First-principles data

We ran r²SCAN on ZnRh4Sr2As3 (space group P-4m2) and found that its reflectance (450 nm) is 51 %, its reflectance (550 nm) is 55 %, its reflectance (633 nm) is 51 % and its reflectance (650 nm) is 52 %.

When In6Au5 (space group C2/m) is calculated with r²SCAN, the reflectance (450 nm) is 79 %, the reflectance (550 nm) is 78 %, the reflectance (633 nm) is 79 % and the reflectance (650 nm) is 79 %.

When Rh4MgLa2Ge3 (space group P-4m2) is calculated with r²SCAN, the reflectance (450 nm) is 50 %, the reflectance (550 nm) is 52 %, the reflectance (633 nm) is 47 % and the reflectance (650 nm) is 47 %.

We ran r²SCAN on BiPtPd2 (space group Pmma) and found that its reflectance (450 nm) is 58 %, its reflectance (550 nm) is 61 %, its reflectance (633 nm) is 63 % and its reflectance (650 nm) is 64 %.

When Sn4AgIr2 (space group R-3m) is calculated with r²SCAN, the reflectance (450 nm) is 48 %, the reflectance (550 nm) is 50 %, the reflectance (633 nm) is 51 % and the reflectance (650 nm) is 52 %.

When RhRu4Sc5 (space group P4/mmm) is calculated with r²SCAN, the reflectance (450 nm) is 38 %, the reflectance (550 nm) is 41 %, the reflectance (633 nm) is 34 % and the reflectance (650 nm) is 33 %.

When Ga4Au3CuCa2 (space group P-4m2) is calculated with r²SCAN, the reflectance (450 nm) is 63 %, the reflectance (550 nm) is 71 %, the reflectance (633 nm) is 68 % and the reflectance (650 nm) is 66 %.

When La2C2Te (space group C2/c) is calculated with r²SCAN, the reflectance (450 nm) is 19 %, the reflectance (550 nm) is 29 %, the reflectance (633 nm) is 41 % and the reflectance (650 nm) is 43 %.

We ran r²SCAN on Sn2RhCa2 (space group C2/m) and found that its reflectance (450 nm) is 46 %, its reflectance (550 nm) is 46 %, its reflectance (633 nm) is 48 % and its reflectance (650 nm) is 48 %.

When CuY (space group Cmcm) is calculated with r²SCAN, the reflectance (450 nm) is 44 %, the reflectance (550 nm) is 57 %, the reflectance (633 nm) is 63 % and the reflectance (650 nm) is 64 %.

We ran r²SCAN on Zn7La (space group Immm) and found that its reflectance (450 nm) is 59 %, its reflectance (550 nm) is 62 %, its reflectance (633 nm) is 62 % and its reflectance (650 nm) is 63 %.

When ordered NiSb0.5As1.5 (space group Pm) is calculated with r²SCAN, the reflectance (450 nm) is 60 %, the reflectance (550 nm) is 60 %, the reflectance (633 nm) is 59 % and the reflectance (650 nm) is 58 %.

When Ag3Ca2Ba (space group P4/mmm) is calculated with r²SCAN, the reflectance (450 nm) is 56 %, the reflectance (550 nm) is 51 %, the reflectance (633 nm) is 47 % and the reflectance (650 nm) is 48 %.

When RhAs2 (space group Pnnm) is calculated with r²SCAN, the reflectance (450 nm) is 46 %, the reflectance (550 nm) is 43 %, the reflectance (633 nm) is 44 % and the reflectance (650 nm) is 44 %.

When ZnCo4Zr (space group F-43m) is calculated with r²SCAN, the reflectance (450 nm) is 54 %, the reflectance (550 nm) is 57 %, the reflectance (633 nm) is 60 % and the reflectance (650 nm) is 59 %.

When SnZnRh2 (space group Fm-3m) is calculated with r²SCAN, the reflectance (450 nm) is 43 %, the reflectance (550 nm) is 49 %, the reflectance (633 nm) is 47 % and the reflectance (650 nm) is 46 %.